{"compound": "NiCoTe2", "space_group": "Ibam", "method": "r²SCAN with spin–orbit coupling", "mL(Ni) with spins along the c direction [μB]": 0.026, "mL(Co) with spins along the c direction [μB]": 0.112, "mL(Te) with spins along the c direction [μB]": -0.007, "orbital contribution to the Ni magnetic moment with spins oriented along the a axis [μB]": 0.038, "orbital contribution to the Co magnetic moment with spins oriented along the a axis [μB]": 0.099, "orbital contribution to the Te magnetic moment with spins oriented along the a axis [μB]": -0.007}
{"compound": "K4Pu3SbS8", "space_group": "R-3m", "method": "r²SCAN+rVV10", "electron DOS effective mass [m_e]": 15, "effective density of states for electrons at room temperature [per cm³]": 1.5e+21, "energy distance to the next-lowest conduction band with the same spin orientation [eV]": 0.00, "separation between the spin-up and spin-down conduction band minima [eV]": 0.57, "valence band DOS mass [m_e]": 21, "effective density of states in the valence band at room temperature [per cm³]": 2.5e+21}
{"compound": "Y2NiAl7", "space_group": "I41md", "method": "r2SCAN meta-GGA", "⟨V_Bader⟩(Y) [Å³]": 16.8, "⟨V_Bader⟩(Ni) [Å³]": 28.5, "⟨V_Bader⟩(Al) [Å³]": 17.3}
{"compound": "La2IrIn", "space_group": "Cmcm", "method": "r2SCAN meta-GGA", "average net Bader charge per La atom [e]": 1.31, "average net Bader charge per Ir atom [e]": -1.88, "average net Bader charge per In atom [e]": -0.75}
{"compound": "C17H16ClNO", "space_group": "P21", "method": "r²SCAN+rVV10", "nitrogen 2p occupation number per atom": 3.8, "mean energy of the filled nitrogen 2p states measured from the valence band edge [eV]": -5.52, "chlorine 3p occupation number per atom": 5.1, "mean energy of the filled chlorine 3p states measured from the valence band edge [eV]": -3.41}
{"compound": "copper(II) hexafluorozirconate (CuZrF6)", "space_group": "C2/m", "method": "r2SCAN meta-GGA", "effective mass of holes at an angle of 20° to [101] [m_e]": 15, "b-axis hole effective mass [m_e]": 46}
{"compound": "Sr2CuGe3", "space_group": "Fmmm", "method": "r2SCAN meta-GGA", "atomic volume [Å3/atom]": 23.9}
{"compound": "Sc3CuGa5", "space_group": "P-62m", "method": "r2SCAN meta-GGA", "gallium 4p occupation number per atom": 2.5, "occupied Ga 4p band center relative to the Fermi level [eV]": -3.44}